According to r2SCAN, MnCoNiIn in F-43m has a mean atomic volume of 13.6 Å^3/atom.